Computed values

compound & symmetry & functional & result \\
\hline
SrPt4Si4 & I4/m, tetragonal & r2SCAN meta-GGA & interband ε2 (3 eV) 19; interband ε2 (5 eV) 7.8 \\
Mn3Co5 & Cmmm, orthorhombic & r2SCAN meta-GGA & interband ε2 (0.5 eV) 30; interband ε2 (0.75 eV) 41; interband ε2 (1 eV) 42; interband ε2 (1.25 eV) 36; interband ε2 (1.5 eV) 36; interband ε2 (2 eV) 20 \\
ZrAu6Al & C2/m, monoclinic & r2SCAN meta-GGA & interband ε2 (0.5 eV) 32; interband ε2 (0.75 eV) 42; interband ε2 (1 eV) 56; interband ε2 (1.25 eV) 50; interband ε2 (1.5 eV) 36; interband ε2 (2 eV) 22 \\
Y4InTe3 & Cmmm, orthorhombic & r2SCAN+rVV10 & interband ε2 (3 eV) 6.4; interband ε2 (5 eV) 7.8 \\
Ca3RuGa3Ge2 & P-62m, hexagonal & r2SCAN meta-GGA & interband ε2 (3 eV) 13; interband ε2 (5 eV) 7.5 \\
Mg15Al & P-6m2, hexagonal & r2SCAN meta-GGA & interband ε2 (3 eV) 2.5; interband ε2 (5 eV) 0.45 \\
Sr2RhIrZn6 & R-3m, rhombohedral & r2SCAN meta-GGA & interband ε2 (3 eV) 9.9; interband ε2 (5 eV) 6.0 \\
ErIr3B2 & P6/mmm, hexagonal & r2SCAN meta-GGA & interband ε2 (0.5 eV) 60; interband ε2 (0.75 eV) 39; interband ε2 (1 eV) 24; interband ε2 (1.25 eV) 20; interband ε2 (1.5 eV) 19; interband ε2 (2 eV) 17 \\
Ca3Ni4Ge4 & Immm, orthorhombic & r2SCAN meta-GGA & interband ε2 (0.5 eV) 79; interband ε2 (0.75 eV) 35; interband ε2 (1 eV) 29; interband ε2 (1.25 eV) 24; interband ε2 (1.5 eV) 16; interband ε2 (2 eV) 10 \\
Cu8TeS5 & F-43m, cubic & r2SCAN meta-GGA & interband ε2 (0.5 eV) 52; interband ε2 (0.75 eV) 56; interband ε2 (1 eV) 19; interband ε2 (1.25 eV) 6.3; interband ε2 (1.5 eV) 2.8; interband ε2 (2 eV) 1.4 \\
Nb2WMo2 & Cmcm, orthorhombic & r2SCAN meta-GGA & interband ε2 (3 eV) 20; interband ε2 (5 eV) 23 \\
TiPt4Zn2Ga & P4/mmm, tetragonal & r2SCAN meta-GGA & interband ε2 (0.5 eV) 30; interband ε2 (0.75 eV) 24; interband ε2 (1 eV) 34; interband ε2 (1.25 eV) 26; interband ε2 (1.5 eV) 21; interband ε2 (2 eV) 19 \\